crystal & case & method & remark & result \\
\hline
low-density a-InGaZnO4 (ρ = 5.24 g/cm³) & H atom (neighbours Zn at 1.62 Å (which has 4 O), In at 2.23 Å (4 O); nearest O at 2.76 and 2.97 Å) at an O vacancy holding one H (charge 0; as H on metal; the missing O was bonded to 1 In, 1 Ga and 1 Zn; nearest metals Zn at 1.9 Å, In at 2.3 Å, Ga at 3.2 Å, In at 3.7 Å and In at 3.8 Å) & HSE06 on r²SCAN geometries & not checked against measurements; a learned potential made the glass; it may ionize in a larger cell; this form is never the stable one in HSE06 & ¹H isotropic hyperfine coupling constant 23.3 MHz; smallest-magnitude eigenvalue of the ¹H hyperfine matrix 22.7 MHz; ¹H hyperfine coupling tensor principal component (intermediate in magnitude) 22.7 MHz; ¹H hyperfine coupling tensor principal component (largest in magnitude) 24.4 MHz \\
low quartz (silica) & Sc incorporated on the Si sublattice (Sc_Si), spin state with total moment 1 μB for defect charge 0 and 0 μB for defect charge -1 & DD-r²SCAN & such values missed their lab check & E_em for electron capture at q = 0 (vertical, if radiative) 5.59 eV; vertical photoionization energy for electron emission from charge state -1 8.91 eV; vertical optical emission energy, defect to valence band, charge -1 before capture 1.67 eV; vertical optical transition energy for hole ionization at q = 0 4.99 eV \\